First-principles data

Crystal  System  Method  Remark  Smallest bond length d(N–Si) [Å]  N-Si bond length (max) [Å]  Length of the N-Zr bond to the substrate [Å]  Vertical offset Δz from the highest non-H atom of the pre-adsorption surface [Å]
bare, unpassivated (-111) surface of the monoclinic polymorph of ZrO2  N atom (bonded to 3 Si, and to Zr of the surface) of intact adsorbed trisilylamine, surface coverage 0.75 nm⁻²  r2SCAN+rVV10  at best metastable, as a reacted form is lower  1.76  1.93  2.37  1.4